First-principles data

We ran RPBE on Ru substituting for Cu at the Σ5 (310)[001] symmetric tilt grain boundary in θ-CuAl2 (1.1 at/nm² of solute) (remark: not checked against measurements; may include another fault beside the boundary; the solute's site lies off the boundary plane) and found that its segregation energy from the same sort of site in bulk CuAl2 (negative if bound) (most stable site) is -0.05 eV.